With rev-vdW-DF2, we obtain for c-CCHCHCHCH/Rh(100) (remark: this method missed its lab check) an energy of formation from CH₄(g) and H₂(g) of 4.50 eV.

With HSE06+D3(BJ)//r2SCAN+rVV10, we obtain for the Co_2 cluster on α-cristobalite SiO₂(101) (4.9 Si-H/nm²) (lowest-lying isomer found, unreacted with the support) (remark: the same calculation in r2SCAN+rVV10 missed its lab check; rests on an intact structure that is metastable against reacting with the surface; the flat form may be barely stable, or a saddle) an energy gain per atom on clustering of isolated adatoms (positive if clustering is favorable) of 0.93 eV, an adatom detachment energy (one atom, final state an isolated adatom) of 1.86 eV and a binding energy per atom relative to free atoms (positive = bound) of 0.99 eV.